InI in Cmcm / r²SCAN+rVV10 / theoretical band gap: 1.48 eV
AlScIn₂N₄ (010) in Cm, 5.2 Å slab / GGA-PBE / ionization potential: 4.64 eV
ordered InTe₀.₅Se₀.₅ in R3m, nanosheet, layer count 2 / r²SCAN+D3(BJ) / theoretical band gap: 1.18 eV
orthorhombic magnesium silicon nitride, neutral vacant Mg site, 32-atom supercell, elemental reference states / GGA-PBEsol (remark: doubtful: it includes the strain energy of another functional's geometry) / formation energy: 6.36 eV
elemental silicon-I, neutral H interstitial, 32-atom supercell, elemental reference states / r2SCAN meta-GGA (remark: doubtful: it includes the strain energy of another functional's geometry) / formation energy: 1.73 eV
Ag3SnP7 in P21/m, (010) surface, 11.0 Å film / GGA-PBEsol / ionization potential: 5.08 eV
hexagonal trilithium phosphide (112̄0) in P6₃/mmc, 4.2 Å slab / r2SCAN meta-GGA / electron affinity: 2.11 eV
WZ aluminium arsenide (101̄0), 17.4 Å slab / SCAN / electron affinity: 3.75 eV [measured: AlAs (zincblende, F-43m): electron affinity 3.5 eV (298 K)]
monoclinic bismuth vanadium tetraoxide in C2/c, Sn substituting for Bi, site fraction 1/4 / r2SCAN meta-GGA / lattice constant a: 7.196 Å / lattice constant b: 11.52 Å / lattice constant c: 5.076 Å / mean distance from the doped site to its 8 nearest neighbours: 2.362 Å / change in volume per atom: -2.603 %
ZnCd₂Te₃ in C2 / GGA-PBEsol / mean electron effective mass: 0.06 electron masses
ordered Zr₀.₅Ti₀.₅Si (100) in Pmn2₁, 7.5 Å slab / GGA-PBE / surface energy: 1.83 J/m²
B2 cobalt monoaluminide in Pm3̄m, neutral vacant Co site, aluminum-rich, 32 atoms/cell / GGA-PBE (remark: doubtful: it includes the strain energy of another functional's geometry) / formation energy: 0.04 eV
ordered Ga₀.₆Al₀.₄Sb (112̄0) in R3m, 4.4 Å slab / DFT-LDA / electron affinity: 4.03 eV
Pd2SiGe in P21, (001) surface, 5.4 Å film / GGA-PBE / surface energy: 0.68 J/m²
AlMg in R3̄m, Sn substituting for Al, site fraction 1/16 / GGA-PBEsol (remark: doubtful: it includes the strain energy of another functional's geometry) / substitution energy: -0.32 eV
r-Al₂Ti (001), 12.1 Å slab / r2SCAN meta-GGA / density of states within about 0.2 eV of the Fermi level: 0.438 states/eV per atom
AlCu₅ (001) in P2/m, 6.3 Å slab / GGA-PBE / density of states within about 0.2 eV of the Fermi level: 0.339 states/eV per atom
ordered Ge₀.₂₅Sn₀.₇₅O₂ in R3m / MACE-MPA-0 (machine-learned potential) / volume: 27.7 Å³ per atom
ordered PbS₀.₈Se₀.₂ (100) in I4/mmm, 8.3 Å slab / vdW-DF-C09 (remark: doubtful: it includes the strain energy of another functional's geometry) / surface energy: 0.57 J/m²
AlMgB₄ in Immm, Ga substituting for Al, site fraction 1/4 / GGA-PBEsol / density of states within about 0.4 eV of the Fermi level: 0.151 states/eV per atom
In₂Ni₃Sb₂ (001) in C2/m, 14.9 Å slab / DFT-LDA / density of states within about 0.2 eV of the Fermi level: 0.395 states/eV per atom
InYH₆O₆ in P6̄ / r2SCAN meta-GGA (remark: doubtful: it includes the strain energy of another functional's geometry) / formation energy: -1.66 eV per atom
CsCl-type CoHf (110), 6.7 Å slab / GGA-PBE / net magnetic moment: 0.00 μB per atom
K2ReI3Cl3 in Fmm2 / RPBE (remark: doubtful: it includes the strain energy of another functional's geometry) / energy of mixing from K2ReI6 and K2ReCl6 in the Fm-3m structure: 18.10 meV/atom